First-principles data

CaAgZn in Imm2 was studied in r²SCAN, where its electrons per atom (filled shells, Ag 4d) equals 9.9, its band centre from the Fermi level (filled shells, Ag 4d) equals -5.13 eV, its electrons per atom (filled shells, Zn 3d) equals 10 and its band centre from the Fermi level (filled shells, Zn 3d) equals -7.42 eV.
triclinic CaGe2O5 was studied in r²SCAN, where its elastic constant (C45) equals 23.5 GPa, its elastic constant (C46) equals 3.4 GPa and its elastic constant (C56) equals 19.9 GPa.
Within r²SCAN, AgAuGa2O4 in P-6m2 is found to have an elastic constant (C11) of 263 GPa, an elastic constant (C12) of 99.8 GPa, an elastic constant (C13) of 95.3 GPa, an elastic constant (C33) of 457 GPa and an elastic constant (C44) of 18.2 GPa.
Nd5Fe2B6 in R-3m was studied in r²SCAN, where its mean Bader charge (Nd) equals 0.83 e, its mean Bader charge (Fe) equals -0.29 e and its mean Bader charge (B) equals -0.56 e.
Ca12Bi4N3Se in Im-3m was studied in r2SCAN+rVV10, where its interband ε2 (0.5 eV) equals 11, its interband ε2 (0.75 eV) equals 1.4, its interband ε2 (1 eV) equals 1.7, its interband ε2 (1.25 eV) equals 2.1, its interband ε2 (1.5 eV) equals 0.84 and its interband ε2 (2 eV) equals 2.1.
LaRhGa2 in Cmcm was studied in r²SCAN, where its permittivity at 633 nm (ε1) equals -0.56 and its permittivity at 633 nm (ε2) equals 21.
Within r²SCAN, Li8P2Se in Immm is found to have an electron mass (along a) of 0.41 m_e, an electron mass (along b) of 0.42 m_e and an electron mass (along c) of 0.48 m_e.
NiSnF4 in P-1 was studied in r2SCAN+U, where its shear modulus equals 31.5 GPa, its Young's modulus equals 74.2 GPa, its Poisson ratio equals 0.18, its density equals 5.24 g/cm³, its hydrostatic bulk modulus equals 35.9 GPa and its universal anisotropy index equals 0.65.
copper(II) hexafluorotitanate (CuTiF6) in P-1 was studied in r2SCAN+U, where its energy above hull equals 0.0 meV/atom and its density equals 3.70 g/cm³.
Within HSE06, K3PaGe2O8 in P-3m1 is found to have a calculated band gap of 4.21 eV.
Within r²SCAN, Mn2Rh5SnB2 in P4/mbm is found to have a nearest neighbours (Rh–B) of 2.14 Å, a nearest neighbours (Rh–Sn) of 2.66 Å and a nearest neighbours (Mn–B) of 2.70 Å.
AgAuZnAl in F-43m was studied in r²SCAN, where its states at the Fermi level equals 0.18 per eV per atom.
Within r2SCAN+rVV10, Cs2PuCl6 in Fm-3m is found to have a sizes of spin moments (with spin-orbit coupling, Pu) of 3.66 μB.
Within r2SCAN+rVV10 shifted to the HSE06 gap, Cs2FeCrS4 in Fddd is found to have a refractive index at 589 nm (along a) of 2.82, a refractive index at 589 nm (along b) of 2.24 and a refractive index at 589 nm (along c) of 2.25.
ErPS in Pnma was studied in r²SCAN, where its mean Bader charge (Er) equals 1.89 e, its mean Bader charge (P) equals -0.58 e and its mean Bader charge (S) equals -1.31 e.
Ni2Te3 in R-3m was studied in r2SCAN+rVV10, where its states at Fermi level with spin-orbit coupling equals 0.56 per eV per atom.
Within r²SCAN, ordered CaSn0.5Ge0.5 in P21/m is found to have an energy of formation of -0.74 eV/atom.
ordered W0.5Mo0.5C in Pmm2 was studied in r²SCAN, where its mean Bader charge (W) equals 1.50 e, its mean Bader charge (Mo) equals 1.32 e and its mean Bader charge (C) equals -1.41 e.
Within r²SCAN, vanadyl arsenate (VO(AsO4)) in Cc is found to have an energy above hull of 0.0 meV/atom, a cohesive energy of 4.97 eV/atom and a density of 3.91 g/cm³.
FeNiAu in Imm2 was studied in r²SCAN, where its states at the Fermi level per eV per atom of its element (Fe 3d) equals 0.61, its states at the Fermi level per eV per atom of its element (Ni 3d) equals 0.49 and its states at the Fermi level per eV per atom of its element (Au 5d) equals 0.070.
Within r²SCAN, Mg3HfCu8 in P3m1 is found to have a volume of 14.1 Å³/atom.
ordered Hf0.25Zr0.75Mo2 in R3m was studied in r²SCAN, where its interband ε2 (0.5 eV) equals 30, its interband ε2 (0.75 eV) equals 25, its interband ε2 (1 eV) equals 42, its interband ε2 (1.25 eV) equals 44, its interband ε2 (1.5 eV) equals 50 and its interband ε2 (2 eV) equals 40.
Within r²SCAN, Ti8ZnBi2 in C2/m is found to have a field gradient Vzz (Zn) of -0.73 ×10²¹ V/m², a field gradient's asymmetry (Zn) of 0.26, a quadrupole coupling size (Zn) of 2.16 MHz, a highest NQR line (Zn) of 0.639 MHz, a field gradient Vzz (Bi) of 16.7 ×10²¹ V/m² and a field gradient's asymmetry (Bi) of 0.08.
La3Ag2Ga9 in Immm was studied in r²SCAN, where its width of hyperbolic range equals 0.00 eV and its mean interband ε2 from 800 to 2500 nm equals 44.